First-principles data

Compound  Symmetry  Case  Functional  Remark  Result
an isolated pair of neutral Sc and Y atoms  -  lowest electronic state found, relative to the separate atoms  scalar-relativistic r2SCAN  not checked against measurements  interatomic potential at 0.6 Å 834.1 eV; interatomic potential at 0.7 Å 511.2 eV; interatomic potential at 0.8 Å 319.6 eV; interatomic potential at 0.9 Å 200.0 eV; interatomic potential at 1 Å 129.1 eV; interatomic potential at 1.1 Å 84.50 eV
single Li atom on free-standing ML h-BN with an N-rich 5-7 tilt grain boundary (N-N bonds, misorientation 21.8°)  -  -  rev-vdW-DF2 on r2SCAN+rVV10 geometries  not checked against measurements; from below, a trap on the path costs more to leave  through-layer migration barrier for an atom landing on the upper face, relative to its landing site 1.49 eV; crossing barrier from the lower face to the upper face, with the landed adatom as initial state 1.55 eV
TiO$_2$:Ce (rutile, 4 Ce_Ti in 8 f.u.)  -  one special quasirandom structure, relaxed to zero stress, P1, a ≤ b in the ideal rutile setting  LDA  not checked against measurements; the rutile cell is partly reconstructed; the cell is polar, so this may be a frozen ferroelectric's response; undoped rutile TiO2 comes out much too soft; includes local shifts around the defects  formal-charge ionic polarization 23.1 μC/cm²
bare a-InGaZnO$_4$ surface  -  Si atom (bonded to 3 H and N, and to O of the surface) of intact adsorbed trisilylamine, θ = 0.86 nm⁻²  r2SCAN ΔSCF on r2SCAN+rVV10 geometries  its lab check passed, but had no case like this; one small patch, and a learned potential made the glass; at best metastable, as a reacted form is lower  Si 2p3/2 core-level binding energy (CLBE, from the surface's pre-adsorption vacuum level, aligned to one measured peak) 106.80 eV
a-SiO$_2$ slab with 4.1 surface OH per nm²  -  reaction [C4H10O2Si]H* + MoCl5 → [C4H10O2Si]MoCl4* + HCl at a full inhibitor layer of butyltrihydroxysilane (bound by Si(nBu)(OH)3 + H* → SiC4H11O2* + H2O; 2.8 per nm²), lateral cell area 1.45 nm², under 10 Pa of gas  transition-state theory on rev-vdW-DF2//r2SCAN+rVV10  not checked against measurements; an unconfirmed saddle; one patch of a glass that a learned potential made; the slab has a lower form; with estimated vibrations  Arrhenius activation energy of the surface reaction starting from the adsorbed state at 400 °C 0.96 eV; log10 of the first-order rate constant for reaction of the adsorbed species, in s⁻¹, at 400 °C 6.0; log10 of the backward rate constant (s⁻¹) at 400 °C 8.6; log10 of the probability of reaction per gas-surface collision at 400 °C -4.6
reaction CH$_3$CNCH$_3$* + O* → CH$_3$NCCH$_2$* + OH* on the Cu(111) surface  -  -  optB88-vdW//rev-vdW-DF2  not checked against measurements  Δ$_r$E for separately adsorbed species 0.29 eV
Si(100)-p(2×2) (clean, buckled dimers)  -  O atom (in C3H9OSi; bonded to Si, and to Si of the surface) of reacted SiMe3(OMe) (split into C3H9OSi (on Si) and CH3 (on Si)), θ = 0.85 nm⁻²  HSE06 ΔSCF on r2SCAN+rVV10 geometries  its lab check passed, but had no case like this; other products may be lower  O 1s core-level binding energy (CLBE, from the surface's pre-adsorption vacuum level, aligned to one measured peak) 536.28 eV
unsupported (100) nanosheet comprising 6 cationic layers of antipolar Pbca-HfO$_2$  -  bare surfaces, 1 × 2 lateral supercell, indices for lattice parameters 10.0, 5.2 and 5.0 Å  r2SCAN+rVV10  not checked against measurements; the k-mesh can miss a band edge  ionisation energy (mean of both faces) 7.45 eV; χ (mean of both faces) 3.13 eV; calculated band gap E$_g$ (counting any surface states) 4.3 eV
MoO(PhEt) adsorbed on Mo(111)  -  PhEt: ethylbenzene  r2SCAN+rVV10//rev-vdW-DF2  the same calculation in rev-vdW-DF2 missed its lab check  formation energy taking Mo(s), CH$_4$(g), H$_2$O(g) and H$_2$(g) as the reference states 4.54 eV
gas-phase reaction Si(CH3)3(OCH3) + SiH(OSiH3)3 → Si(CH3)3(Si(OSiH3)3) + CH3OH  -  second reactant: a molecular model of a hydride; surface modeled: silica  ωB97X-D3(BJ)  -  activation entropy ΔS‡ at 298 K and 1 bar for the singlet pathway from isolated reactants -187.0 J/(mol K); ZPE correction to the singlet barrier height measured from the isolated reactants 5.2 kJ/mol
boron nitride  No. 216  arsenic incorporated on the nitrogen sublattice  r2SCAN with HSE06 band edges  the host's gap may be too narrow  (2+/+) CTL above the VBM 0.33 eV; (2+/+) CTL below the CBM 5.46 eV; (+/0) CTL above the VBM 1.08 eV; (+/0) CTL below the CBM 4.71 eV
the first intermediate in the aqueous cleavage of the Ge-O bond of GeCl3-OGeH3 (a cluster model of GeO2) by HF with H3O⁺  -  3 further explicit waters, etchant at 1 mol/L, its parts already together, associative path; at this point: adduct  ωB97M-V/SMD//B3LYP-D4  -  Wiberg bond order (WBO) of the germanium–oxygen bond to the leaving group 0.70; partial charge on the central Ge from IAO population analysis 1.30 e; intrinsic atomic orbital (IAO) charge of the departing oxygen -0.86 e; Wiberg bond order of the new Ge–F bond 0.43
LiAl$_3$  No. 221  -  r2SCAN + defect scattering theory  not checked against measurements  ρ$_0$ per at.% excess Al (dilute limit, Al_Li antisites) 1.78 micro-ohm cm; ρ$_0$ per at.% excess Li (dilute limit, Li_Al antisites) 3.09 micro-ohm cm
Sn$_4$Rh$_6$B  No. 194  r2SCAN-optimized geometry  r²SCAN  -  ρλ along the a axis at constant λ 49.0 ×10⁻¹⁶ Ω m²; ρλ along the c axis at constant λ 22.3 ×10⁻¹⁶ Ω m²; ρλ product (constant mean free path, from the direction-averaged conductivity) 35.0 ×10⁻¹⁶ Ω m²
gaseous Nb(NtBu)(OH)3  -  name: (tert-butylimido)trihydroxoniobium  ωB97M-V//ωB97X-D3(BJ)  not checked against measurements  VIE 9.24 eV; IE_ad 8.30 eV; electron affinity (adiabatic) 0.04 eV; E(neutral) − E(anion) at the anion's equilibrium geometry 1.17 eV
shorted BaTiO$_3$-based FeCAP (P4mm phase, (001) orientation) with Pt(001) electrodes  -  t$_{FE}$ = 17 cation layers, TiO$_2$-terminated, film strain ε$_{xx}$ = ε$_{yy}$ = -1%, FCC Pt strained to the FE lattice, sharp interfaces, single domain  r2SCAN+rVV10  not checked against measurements  lower principal epitaxial strain of the electrode on the film (tensile positive) -0.2 %; highest eigenvalue of the in-plane strain tensor of the electrode matched to the film (tension positive) -0.2 %
amorphous oxide with a metal composition of In:Ga:Zn = 10:1:1  -  O atom (bonded to 4 In; 3.56 Å from the defect) at an O vacancy holding one H (charge +1; as H on metal; the missing O was bonded to 4 In; nearest metals In at 2.2 Å, In at 2.2 Å, In at 2.5 Å, In at 3.1 Å and Zn at 3.4 Å)  r²SCAN  such values missed their lab check; a learned potential made the glass; the sign means little, as η is near 1  NQCC C_Q for ¹⁷O 2.16 MHz; quadrupolar asymmetry 0.97
amorphous oxide with a metal composition of In:Ga:Zn = 3:1:1  -  In atom (bonded to 6 O; 3.78 Å from the defect) at interstitial H (charge -1; as a hydroxyl; nearest metals Ga at 2.5 Å, In at 2.7 Å, In at 3.0 Å, In at 3.0 Å and In at 3.3 Å)  HSE06 on r2SCAN geometries  such values missed their lab check, which had only other elements; a learned potential made the glass; it may ionize in a larger cell; metals trap two of the electrons, and in HSE06 such forms are almost never as stable as charge +1; includes a lasting rearrangement of the glass; the sign means little, as η is near 1  ¹¹⁵In nuclear quadrupole coupling constant (C_Q) 222 MHz
product complex of the gas-phase protolysis Hf(N(CH3)2)4 + HCl → Hf(N(CH3)2)3Cl + HN(CH3)2  -  calculated as a singlet  ωB97X-D3(BJ)  -  r_H–N (bond formed during the reaction) 1.02 Å; hydrogen-nitrogen bond order from Mayer analysis for the bond that the reaction forms 0.94
zirconium  No. 194  vacancy-mediated migration of titanium, replacing zirconium, with a zirconium-site vacancy as its partner  optB86b-vdW on r2SCAN geometries  -  local magnetic moment on Ti in the transition state 0.0 Bohr magnetons
Ti-substituted Pca2₁ HfO$_2$, 6.25% of cation sites  -  (001) film, +2% biaxial strain, one Hf$_{30}$Ti$_2$O$_{64}$ SQS  r2SCAN+rVV10  -  ECN of Ti 5.4; mean interatomic distance from Ti to its bonded neighbors 1.986 Å; ECN of Hf 6.6; mean interatomic distance from Hf to its bonded neighbors 2.137 Å; ECN of O 3.3; mean interatomic distance from O to its bonded neighbors 2.126 Å
amorphous Al2O3 with 7.2 OH per nm²  -  surface O atom (bonded to H and 2 Al, and to In of the adsorbate; donating an H bond to O; 1.3 Å below the adsorbate-free surface's top heavy atom) beside intact adsorbed InCl3, coverage 0.90 per nm²  PBEsol ΔSCF on r2SCAN+rVV10 geometries  its lab check passed, but had no case like this; one small patch, and a learned potential made the glass; the surface is metastable, as it has a lower form; a bond of the surface opens  O 1s core-level binding energy (CLBE, from the surface's pre-adsorption vacuum level, aligned to one measured peak) 537.29 eV; ΔBE(O 1s) vs. the substrate peak 1.25 eV
amorphous Si3N4 with 4.3 NH2 and 4.3 NH per nm²  -  reaction N-H* + Ru(tmm)(CO)3 → N-Ru(CO)3(tmm·H)* (Ru(tmm)(CO)3 = tricarbonyl(trimethylenemethane)ruthenium) at a full inhibitor layer of benzoic acid (bound by PhCOOH + NH2* → C7H5O2* + NH3; 4.3 per nm²), 1.16 nm² cell  rev-vdW-DF2//r2SCAN+rVV10  not checked against measurements; from a constrained structure, not a true saddle; its edge-sharing tetrahedra may be unusually reactive; one patch of a glass that a learned potential made; the slab has a lower form  transition-state energy relative to the separated reactants 4.65 eV; activation barrier from the adsorbed state 5.10 eV; shift of the transition-state energy by the inhibitor, inhibited less uninhibited surface, each at its best site 4.27 eV
free pair of neutral silicon and manganese atoms  -  for the lowest-energy unrestricted determinant found  scalar-relativistic r2SCAN  spin-contaminated, so the true ground state's may differ  number of excess majority-spin electrons at a distance of 1.1 Å 1; number of excess majority-spin electrons at a distance of 1.2 Å 1; number of excess majority-spin electrons at a distance of 1.6 Å 3; number of excess majority-spin electrons at a distance of 1.8 Å 3; number of excess majority-spin electrons at a distance of 2 Å 3